O(2×2)/Ru(0001) (θ = 0.25 ML, hcp hollow), reaction InMe3 → InMe2* + Me* (dissociative adsorption), 1.01 nm² cell
functional: rev-vdW-DF2//r²SCAN+rVV10
remark: r2SCAN+rVV10 missed its lab check on barriers; a barrierless path may exist; a higher saddle may lie on the way; the saddle covers only a later part of the step; the saddle may be that of another motion
activation energy from the start of the reaction path: 0.05 eV
ΔE_TS with reactants at infinite separation as reference: -1.31 eV
overall energy barrier (largest rise from any state to a later one): 0.05 eV

H2O/Si-terminated NbSi2(10-12) with an O precoverage of 13.7 nm⁻², 1.53 nm² cell
functional: RPBE//rev-vdW-DF2
remark: the same calculation in rev-vdW-DF2 missed its lab check on clean surfaces; the surface itself rearranges; the layer rearranges into a lower form than its reference; the layer has a lower arrangement that the search missed; may include a further rebuilding of the surface
adsorption energy E_ads (negative = bound): -0.53 eV
ΔE_ads relative to the clean surface (positive = weaker adsorption): -0.43 eV

cubic Al3Sc (Pm-3m), Ni solute atom at an Al lattice site, coherent TB on (111),, a mirror twin, relative to its site in the bulk
functional: PBEsol on rescaled r²SCAN geometries (VASP)
remark: not checked against measurements
E_site at d = 0.0 Å from the fault center (neighbors: 8 Al, 4 Sc): -0.153 eV
E_site at d = 2.3 Å from the fault center (neighbors: 8 Al, 4 Sc): 0.047 eV

a-In–Ga–Zn–O with cation ratio In:Ga:Zn = 1:3:6, O atom (bonded to 1 In and 2 Ga at 1.84 to 2.14 Å), defect-free, quenched sample 6
functional: r²SCAN with semicore states
remark: such values missed their lab check; a learned potential made the glass
¹⁷O quadrupole coupling C_Q (eQV_zz/h): 5.20 MHz

Al(hfac) adsorbed on Al-terminated θ-CuAl2(001) precovered with 8.2 F per nm², 1.83 nm² cell, hfac: hexafluoroacetylacetonate
functional: rev-vdW-DF2
remark: this method missed its lab check on clean surfaces; the surface itself rearranges; may include a further rebuilding of the surface
formation energy with Al(s), H2O(g), CH4(g), HF(g) and H2(g) as reference species: 7.27 eV
ΔE_ads relative to the clean surface (positive = weaker adsorption): 0.30 eV

unsupported 8-cation-layer (101) slab cleaved from ferroelectric o-Hf0.5Zr0.5O2 (Pca21), polar axis c, Hf and Zr in alternate planes, with 3 × (O added as a peroxide) on each face per 37 Å² cell
functional: r²SCAN+rVV10
remark: the same calculation in HSE06 missed its lab check; the k-mesh can miss a band edge
ionization energy from the bulk VBM at the positive polar surface: 7.19 eV
depth of the bulk valence band maximum below the vacuum level of the negative polar face: 9.10 eV

cubic ZrN (Fm-3m), interstitial Mg diffusion
functional: PBEsol on r²SCAN geometries
remark: not checked against measurements
3D migration barrier: 1.83 eV
dissolution energy of Mg at the rate-limiting saddle point (reference: bulk magnesium): 10.44 eV

m-ZrO2, (N_O + Y_Zr) complex, charge -1, spin 1/2, on the O site with 4 Zr at a mean 2.21 Å, about C1 symmetry, nucleus: N with 3 Zr at 2.17 to 2.25 Å and 1 Y at 2.46 Å, part of the defect and with the most spin
functional: DFT-HSE06
remark: this charge is never the stable one
¹⁴N HFC principal value A_ii (lowest in magnitude): -19.6 MHz
¹⁴N HFC principal value A_ii (second largest in magnitude): -20.2 MHz
A(¹⁴N) principal value (largest in magnitude): 88.6 MHz
core-polarization correction to the ¹⁴N Fermi-contact hyperfine coupling: -36.9 MHz

gaseous Te(iPr), name: isopropyltellurium
functional: binary-encounter-Bethe (BEB) theory on G0W0 levels//ωB97X-D3(BJ)
remark: not checked against measurements; a structure keeps a stray imaginary mode
total electron ionization cross section at 50 eV: 14.5 Å²
total electron ionization cross section at 70 eV: 14.7 Å²
total electron ionization cross section at 100 eV: 13.7 Å²
total electron ionization cross section at 200 eV: 10.3 Å²
total electron ionization cross section at 500 eV: 5.81 Å²
total electron ionization cross section at 1000 eV: 3.46 Å²

the gas-phase dissociation NbF2Cl3 → NbF2Cl2 + Cl
functional: CCSD(T)//ωB97X-D3(BJ)
remark: not checked against measurements; some of this molecule's thresholds have a large triples correction
BDE(0 K): 3.24 eV

a-In–Ga–Zn–O with cation ratio In:Ga:Zn = 2:1:1, O atom (bonded to 3 In; 2.69 Å from the defect) at an O vacancy holding two H (charge 0; as two H on metals; the missing O was bonded to 3 In; nearest metals In at 1.9 Å, In at 2.1 Å, In at 2.3 Å, In at 3.1 Å and Ga at 3.4 Å)
functional: DFT-r2SCAN
remark: such values missed their lab check; a learned potential made the glass
¹⁷O quadrupole coupling C_Q (eQV_zz/h): 3.85 MHz
quadrupole asymmetry parameter η: 0.38

hydroxylated hexagonal La2O3(0001) with 10.0 × 10¹⁴ OH per cm², band of the bend of OH bonded to three La (the 3rd highest in wavenumber of 4 such; 3 modes per cell) at the reacting site after the step O-H* + O-HfCl3* → (O)2HfCl2* + HCl (earlier: HfCl4 binds at O-H and loses Cl as HCl), 1.2 nm² cell
functional: r²SCAN+rVV10
remark: such values missed their lab check in r2SCAN+rVV10; one of several forms of this termination; the product may have lower forms; less sure, as it couples to atoms that were held
harmonic vibrational frequency of the band's lowest mode: 489 cm^-1
position of the band's highest-lying mode in the harmonic approximation: 541 cm^-1